{"compound": "zirconium triselenide", "space_group": "P21/m", "system": "neutral Se(i), periodic cell with 32 atoms", "method": "PBE+D3(BJ)", "density of states within about 0.4 eV of the Fermi level [states/eV per atom]": 0.168}